Computed values

pristine Mo(110), reaction AlEt3 → C6H14Al* + H* (by C-H scission; AlEt3 = triethylaluminium) at a full inhibitor layer of butanethiol (bound by BuSH → C4H9S* + ½ H2; 5.9 per nm²), in-plane cell area 1.54 nm² by optB88-vdW//r2SCAN+rVV10 (remark: not checked against measurements; a structure isn't fully relaxed; from a constrained structure, not a true saddle; the inhibitors move aside, over an unknown barrier) → apparent activation energy relative to the separated reactants 2.65 eV, E$_{TS}$ − E$_{IS}$, with the adsorbed state as initial state (IS) 3.37 eV, ΔE‡ shift of the TS level by the inhibitor (inhibited − uninhibited, best site on each) 4.38 eV
the aqueous equilibrium [Ag(H2O)5]⁺ + C2H8N2 ⇌ [Ag(C2H8N2)(H2O)2]⁺ + 3 H2O, ligand, in any protonation state: ethylenediamine by ωB97M-V/SMD//B3LYP-D4 with no outer waters (remark: this method missed its lab check; the method's mean absolute error on like measurements is 8.1 log units; a structure keeps a stray imaginary mode) → decadic logarithm of the complexation constant at 25 °C 9.0, ΔG°_rxn(25 °C) -51.6 kJ mol⁻¹